DFT results

PBEsol0 gives KGaH2 in Cmcm a Voigt–Reuss–Hill shear modulus of 13.01 GPa, a Young's modulus (Voigt–Reuss–Hill average) of 32.51 GPa, a Poisson's ratio (Voigt–Reuss–Hill average) of 0.250, an aggregate compressional wave velocity V$_P$ of 3.867 km s⁻¹, a transverse acoustic velocity v$_T$ in polycrystalline form of 2.233 km s⁻¹ and a Debye temperature (elastic) of 283.5 K.

PET-OMAD-S (machine-learned potential) gives GaPtCaBa in R3m, rhombohedral a Voigt–Reuss–Hill shear modulus of 8.31 GPa, a Young's modulus (Voigt–Reuss–Hill average) of 22.84 GPa, a C$_{11}$ of 64.35 GPa, a C$_{12}$ of 43.18 GPa, a C$_{13}$ of 18.51 GPa and a C$_{33}$ of 27.65 GPa.